Simulation summary

With PET-OMat-S (machine-learned potential), we obtain for rhombohedral RhNiF₆ [No. 148] (ε_biax = +1.2% in the (0001) plane) an energy difference ΔE with respect to the unstrained lattice of 0.438 meV/atom and an average in-plane stress (tensile positive) of 0.452 GPa.
With PET-OMAD-S (machine-learned potential), we obtain for rhombohedral Sb (+3% biaxial strain in (10-10), no Poisson relaxation) an energy difference ΔE with respect to the unstrained lattice of 14.19 meV/atom and an average in-plane stress (tensile positive) of 2.320 GPa.